DFT results

rhombohedral Mg2Cu3SbO6 [No. 167]
functional: DFT (r2SCAN)
Fröhlich electron-phonon coupling parameter for holes: 2.38
binding energy of the hole polaron: 182 meV